tungsten disulfide, two-dimensional (2D) nanosheet, +3% biaxial strain in its plane by LDA → frequency of the lowest Γ-point optical mode (negative values denote imaginary frequencies) 290.4 cm^-1
MnFeAlSb (No. 4) by SevenNet-0 (machine-learned potential) → E_f -0.05 eV/atom
hafnium disulfide (No. 14) by LDA → energy per atom referenced to the P42/nmc structure -190.1 meV atom⁻¹
WTaS₂Se₂ (No. 156) by vdW-DF-cx → density of states N(E) averaged over approximately EF ± 0.2 eV 0.436 states/eV per atom
MgZn₄O₅ (No. 119), -1.5% uniaxial strain along [001] by r²SCAN → strain energy 0.456 meV atom⁻¹, σ (uniaxial, tension positive) -0.735 GPa
CaAl2ZrO6 (R32), on the lattice of CaAl2TiO6 by HSE06 → calculated lowest direct bandgap 5.418 eV
Tl₃SbTe₃ (No. 160) by PW91 → hole effective mass (harmonic mean over directions) 0.785 m_e
ZnCdSe₂ (No. 160) by PBEsol → density 5.523 g/cc, mean distance to the closest neighbouring atom 2.491 angstrom, length of lattice vector a 4.135 angstrom, unit-cell edge length c 20.46 angstrom, average of the 4 shortest interatomic distances from the Zn site 2.481 angstrom
9R-zinc sulfide by PBEsol → B0 79 GPa [measured: ZnS (sphalerite, F-43m): bulk modulus = 77.1 GPa (298 K, adiabatic, from single-crystal constants)]
La₂MoSbSe₂ (No. 115), on the lattice of La2MoSbTe2 by PBE → calculated band gap Eg 0.00 eV
aluminum antimonide, +3% biaxial strain in the (001) plane by GW (G0W0 from LDA) → calculated band gap Eg 1.12 eV [measured: unstrained AlSb (F-43m): band gap = 1.58 eV (indirect)]
Zr₂Ti₂CoPt (No. 12) by PET-OMat-S (machine-learned potential) → frequency of the lowest Γ-point optical mode (negative values denote imaginary frequencies) 56.32 cm^-1
BiMnTe₃ (No. 12) by rev-vdW-DF2 → mean atomic volume 29.9 A^3/atom
TiSi₄C₅ (No. 160) by MACE-MPA-0 (machine-learned potential) → modulus of rigidity (Hill average) 112.4 GPa, modulus of elasticity (Hill average) 283.3 GPa, elastic stiffness coefficient c11 379.2 GPa, elastic stiffness coefficient c12 133.2 GPa, elastic stiffness coefficient c13 95.04 GPa, elastic stiffness coefficient c33 367.6 GPa
Li₂TaSbO₆ (No. 146), -0.5% biaxial strain in the (0001) plane by LDA → mean atomic volume 10.1 A^3/atom
Sr₃PCl₃ (No. 221), on the lattice of Ca3PCl3 by PBE0 → calculated lowest direct bandgap 2.491 eV